First-principles data

Crystal & Theory & Remark & Thermochemical threshold at 0 K [eV] \\
\hline
the gas-phase dissociative electron attachment e⁻ + MnOCl → MnCl⁻ + O & PBE0-D3(BJ)//ωB97X-D3(BJ) & not checked against measurements & 2.73 \\